Simulation summary

| Compound | Space group | Method | Remark | ΔE_mix vs. C2/m Sr5N2S2 and C2/m Ba5N2S2 [meV atom⁻¹] |
|---|---|---|---|---|
| Ba4SrN2S2 | C2/m, No. 12 | AM05 | doubtful: it includes the strain energy of another functional's geometry | 6.361 |
| Ba3Sr2N2S2 | Cm, No. 8 | r²SCAN+SOC | - | 16.21 |